[DFT-r2SCAN] Ca3Cu2 [#164]: DOS within ~0.2 eV of E_F = 0.894 states/eV per atom, direction-averaged Drude plasma frequency = 3.892 eV, in-plane Drude plasma frequency = 3.667 eV, Drude plasma energy ħω_p along the c axis = 4.305 eV, bulk resistivity × MFP, directional mean = 14.53 10⁻¹⁶ Ω m², ρλ perpendicular to the c-axis = 15.67 10⁻¹⁶ Ω m²
[DFT-HSE06] MoIr3 [#194], +0.75% biaxial strain in the (0001) plane: DOS within ~0.2 eV of E_F = 0.418 states/eV per atom, strain energy = 3.991 meV atom⁻¹, mean biaxial stress (tension positive) = 5.830 GPa
[r2SCAN-L] Sc2RhPd [#123]: DOS within ~0.2 eV of E_F = 0.561 states/eV per atom, mean carrier speed at the Fermi energy = 5.031 10⁵ m/s
[DFT (LDA)] NbCo3Si4 [R3]: DOS within ~0.2 eV of E_F = 0.839 states/eV per atom
[r2SCAN+SOC] ZrNb2C2 [Immm]: DOS within ~0.2 eV of E_F = 0.297 states/eV per atom
[MS-B86bl] tetranickel nitride (Ni4N) [#221] (remark: doubtful: the cells may be in different spin or electronic states, so their differences needn't come from the stated change): DOS within ~0.2 eV of E_F = 1.403 states/eV per atom, spin polarization near the Fermi level = -55.51 %, max. atomic spin moment m_s = 0.845 μB
[DFT (LDA)] dinickel germanide (Ni2Ge) [#194], -2% biaxial strain in the (0001) plane: DOS within ~0.2 eV of E_F = 0.568 states/eV per atom, strain energy = 14.47 meV atom⁻¹, mean biaxial stress (tension positive) = -10.30 GPa
[LAK] Ga2Al2N3As [#156], +2% biaxial strain in the (0001) plane: DOS within ~0.2 eV of E_F = 0.073 states/eV per atom
[optPBE-vdW] Sc2SbTe [#187], on the lattice of Sc2SbSe: DOS within ~0.2 eV of E_F = 0.505 states/eV per atom, mean carrier speed at the Fermi energy = 4.269 10⁵ m/s
[DFT-HSE06] Ca2PtGaN [#123]: DOS within ~0.2 eV of E_F = 0.488 states/eV per atom, Hill shear modulus = 34.07 GPa, E_Hill = 88.83 GPa, c11 = 123.6 GPa, c12 = 10.67 GPa, c13 = 77.99 GPa
[DFT-HSE06] CrMoNi8 [#83]: DOS within ~0.2 eV of E_F = 0.643 states/eV per atom
[DFT-PBEsol] MgZr3N [#47], at 4 GPa: DOS within ~0.2 eV of E_F = 0.593 states/eV per atom